Cr4IrRh3 (#139) by DFT (r2SCAN) => V/N 12.7 Å3/atom
ZrTiPd2Si2 (P-4m2) by DFT (r2SCAN) => V/N 17.7 Å3/atom